Calculated properties

crystal, case, functional, remark, result
"threefold-coordinated Ga atom with one dangling bond and three N neighbours, near the interface between SiO2 and the polar faces of GaN", "SiO2/GaN interface 1, gallium-polar (0001) orientation of the GaN, 0.7 Å into the GaN", HISS, one site in one model; one charge is only metastable; the same calculation in HSE06 failed its lab check on Si and SiC, (0/-1) charge transition level above the VBM of GaN 4.41 eV
near-interfacial oxygen vacancy in the Al2O3/GaN(0001) system, "1.1 Å into amorphous Al2O3 from interface 2 (N face, (000-1), of GaN), site bonded to 3 Al", TASK, one site in one model; one charge is only metastable; the glass itself may hold the carrier; the defect moves or rebonds away from this site; not converged with the cell's size; the same calculation in HSE06 missed its lab check, (-1/-2) charge transition level above the VBM of GaN 3.79 eV